AsO₅ScSr (#15), temperature: 600 K / DFT-r2SCAN / cubic anharmonic force as a percentage of the harmonic force at classical thermal displacements: 23 / % of heat-carrying phonon scattering from 4ph processes: 23 / percentage of κ_lat carried by phonon coherences: 37
ilmenite-type GeO₃Zn, temperature: 600 K / DFT-r2SCAN / cubic anharmonic force as a percentage of the harmonic force at classical thermal displacements: 18 / % of heat-carrying phonon scattering from 4ph processes: 17 / percentage of κ_lat carried by phonon coherences: 14